Computed values

* wurtzite GaN (space group P63mc), Cd on Ga's site next to Mn on Ga's site, in its lowest form at each charge: DD-r²SCAN (remark: not checked against measurements) relaxation volume ΔV_rel of the 0 charge state 7.7 Å³, slope of the defect formation energy versus biaxial strain in the (001) plane (tensile positive) for charge state 0 -195 meV/%, dE_f/dε for uniaxial stress ∥ [100] (ε > 0 in tension, q = 0, min. over orientations) -104 meV/%, highest slope of formation energy vs. tensile strain among defect orientations, uniaxial stress along [100], charge 0 -46 meV/%
* monoclinic hafnia (space group P2₁/c, no. 14), (Y_Hf–Hᵢ) defect complex, minimum-energy configuration at every charge state: DD-r²SCAN (remark: not checked against measurements) relaxation volume ΔV_rel of the 0 charge state 6.8 Å³, slope of the defect formation energy versus biaxial strain in the (001) plane (tensile positive) for charge state 0 -174 meV/%, strain derivative of the defect formation energy under uniaxial tension along [100], charge state 0 -49 meV/%